First-principles data

crystal; symmetry; system; theory; volume per atom [Å^3/atom]
ZrGe2SiO8; Imm2; at p = 4 GPa; PET-OMat-S (machine-learned potential); 10.0